Task: estimate the transition-state theory on ωB97M-V//r2SCAN+rVV10 result for the reaction O-H* + Ta(NtBu)(NMe2)3 → O-Ta(NHtBu)(NMe2)3* (Ta(NtBu)(NMe2)3 = (tert-butylimido)tris(dimethylamido)tantalum) at a full inhibitor layer of (dimethylamino)trimethylsilane (bound by SiMe3(NMe2) + H* → SiC3H9* + C2H7N; 0.7 per nm²) on SiOCH model surface of methylated a-SiO2 (2.8 Si-CH3/nm², 1.4 OH/nm²) (1.45 nm² surface unit cell, gas-phase pressure of 10 Pa) (remark: not checked against measurements; one patch of a glass that a learned potential made; the product can fall back, so it assumes a further step that takes 1 s; the slab may have a lower form; with estimated vibrations).
Answer: lg(r_net / s⁻¹) per site, competing pathways excluded, T = 150 °C -3.5, lg(r_net / s⁻¹) per site, competing pathways excluded, T = 250 °C -4.2 and lg(r_net / s⁻¹) per site, competing pathways excluded, T = 350 °C -6.3

Task: estimate the transition-state theory on rev-vdW-DF2//r2SCAN+rVV10 result for the reaction RuO2(μ-O)2* + H2 → (RuO2(μ-O)2·H2)* (with its H-H bond parted) on amorphous Si3N4 with 4.3 NH2 and 4.3 NH per nm², carrying the product of RuO4 → RuO4* (with new covalent bonds) (1.16 nm² cell, gas at 10 Pa) (remark: not checked against measurements; a spin crossing wasn't calculated; its edge-sharing tetrahedra may be unusually reactive; one patch of a glass that a learned potential made; the precursor's own reaction is doubtful; the slab has a lower form).
Answer: lg(r_net / s⁻¹) per site, competing pathways excluded, T = 150 °C -3.4, lg(r_net / s⁻¹) per site, competing pathways excluded, T = 250 °C -2.3, lg(r_net / s⁻¹) per site, competing pathways excluded, T = 350 °C -1.5 and lg(r_net / s⁻¹) per site, competing pathways excluded, T = 450 °C -1.0